Q: What does rev-vdW-DF2 give for CH2OH on O/Ru(0001) at an O precoverage of 11.8 atoms/nm² (cell cross-section 1.02 nm^2) (remark: this method missed its lab check on clean surfaces)?
A: The E_f [CH4(g)/H2O(g)/H2(g) reference] is 1.24 eV and the adsorption energy penalty vs. the clean surface (positive = weaker binding) is 0.46 eV.

Q: What does rev-vdW-DF2 give for CHC(CF3)(O)O_ads on iridium (100) (remark: this method missed its lab check)?
A: The E_form using CH4, H2O, HF and H2 gases as references is 4.98 eV.

Q: What does rev-vdW-DF2 give for cyclo[C(CH3)(CHC(CH3)(O))OSi] adsorbed on Rh(100) (remark: this method missed its lab check)?
A: The E_form using CH4, H2O, SiH4 and H2 gases as references is 1.13 eV.

Q: What does rev-vdW-DF2 give for CH2CHCCH2 on O/Mo(110) at an O precoverage of 8.0 atoms/nm² (cell cross-section 1.12 nm^2) (remark: this method missed its lab check on clean surfaces; the layer rearranges into a higher form than its reference, and a lower one may exist)?
A: The ΔE_form (ref. CH4(g) and H2(g)) is 3.01 eV and the adsorption energy penalty vs. the clean surface (positive = weaker binding) is 0.99 eV.